Simulation summary

| Formula | Space group | System | Theory | Remark | Result |
|---|---|---|---|---|---|
| Cl-covered Ge(001)-2×1 | - | reaction SiH2(g) + Cl* → SiH2Cl* (insertion in a surface bond) at a surface Sn atom next to Ge, 2.56 nm² cell | transition-state theory on RPBE//r2SCAN+rVV10 | not checked against measurements; a lower path may exist | log10 of the surface reaction rate constant in s⁻¹, starting from the adsorbed state, at 300 °C 9.2; log10 of the surface reaction rate constant in s⁻¹, starting from the adsorbed state, at 400 °C 9.7; log10 of the surface reaction rate constant in s⁻¹, starting from the adsorbed state, at 500 °C 10.0 |
| orthorhombic Sb₂S₃ | - | substitutional erbium impurity at the antimony site, on the 4c site with 5 S neighbours at a mean 2.70 Å, in the growth that favours it most, with chemical potentials relative to the elements of -5.13 eV for Er and 0 eV for Sb | r2SCAN+rVV10 with HSE06 band edges | the guest's 4f shell is frozen; not checked against measurements | formation energy E_f of the defect with charge -1 for a Fermi level at the top of the valence band 2.03 eV |
| monoclinic HfO2 | P21/c | Lu on Hf's site next to Sn on Hf's site, charge 0, spin 1/2, about C1 symmetry, nucleus: Hf with 7 O at 2.00 to 2.32 Å, 2.15 Å from the atom with the most spin | PBEsol on HSE06 geometries | - | local spin population from Voronoi analysis -0.009 electrons |
| pre-reactive complex for the protonolysis reaction Ti(NH₂)F₃ + NH₃ → Ti(NH₂)₂F₂ + HF in the gas phase | - | singlet | PW6B95-D3(BJ)//ωB97X-D3(BJ) | not checked against measurements | enthalpy relative to the separated reactants at 298 K -60.7 kJ/mol |
| GaN | - | interstitial gold atom, charge 0, spin 1/2, about C1 symmetry, nucleus: N with 4 Ga at 1.91 to 1.97 Å, 1.91 Å from the atom with the most spin | r2SCAN on HSE06 geometries | in a test radical the isotropic part was over 25% off the all-electron value | isotropic hyperfine parameter A_iso of ¹⁴N 33.0 MHz; axial part b of the ¹⁴N hyperfine interaction (A∥ = a_iso + 2b) 4.40 MHz |
| α-CaF₂ | - | substitutional oxygen impurity at the fluorine site, net spin 1 μB at charge 0 and 0 μB at charge -1 | r2SCAN + one-dimensional multiphonon theory with HSE06 coupling | the carrier changes its orbital on the way; from an extrapolated curve; other routes probably dominate; such values missed their lab check badly, and real capture can be far faster | direct multiphonon-emission cross section for valence-band hole capture at 300 K, q = -1 4.9e-17 cm² |
| a shorted capacitor of polar (Pca21) Hf0.5Zr0.5O2 (001) between O-ended RuO2(100) electrodes | - | 8 cation planes thick, ordered alloy, rutile RuO2 strained to fit the film, abrupt single-domain model, polarization counted from cubic fluorite, with 1 O added for each outermost cation at its top interface | PBEsol on r2SCAN+rVV10 geometries | not checked against measurements; carriers spilled into the film in r2SCAN+rVV10, so barriers and fields reflect a pinned band edge, not the interface; sensitive to spin; such voltages were far off in lab checks, mostly with the wrong sign | built-in voltage V_bi (top minus bottom electron barrier, D = 0) 1.60 V |
| Ru(CH2CHCHCH2)(PhEt) adsorbed on Ru(10-15) precovered with 5.9 NH per nm² | - | 1.69 nm² cell, PhEt: ethylbenzene | RPBE//rev-vdW-DF2 | the same calculation in rev-vdW-DF2 missed its lab check on clean surfaces; the layer rearranges into a higher form than its reference, and a lower one may exist; the search may have missed a lower arrangement of the layer | surface binding energy of the adsorbate, E_b (negative if bound) 0.21 eV; change in adsorption energy relative to the clean surface (positive = weaker binding) 1.97 eV |